Calculated properties

HSE06 gives CoIn<sub>4</sub> (Im-3m) a bulk modulus of 54 GPa.
HSE06 predicts that LaZn<sub>4</sub>Ga<sub>2</sub> (Cmmm) has a bulk modulus of 73 GPa.
EAM (force field) gives Co<sub>2</sub>NiPd (P4/nmm) a bulk modulus of 177 GPa.
PBEsol gives CaTlO<sub>3</sub> (Pm-3m) a bulk modulus of 119 GPa.